crystal, method, log10 of the forward rate constant in s⁻¹ (200 °C), log10 of the forward rate constant in s⁻¹ (300 °C), log10 of the forward rate constant in s⁻¹ (400 °C), "log10 of the backward rate constant in s⁻¹ (300 °C, per site at unit coverages)", log10 of the reaction probability per collision from the gas (300 °C)
HCOOH(ads) → CHOH(ads) + O(ads) on the Ru(0001) surface, harmonic transition-state theory on RPBE//rev-vdW-DF2, 2.6, 4.3, 5.4, 3.8, -10.9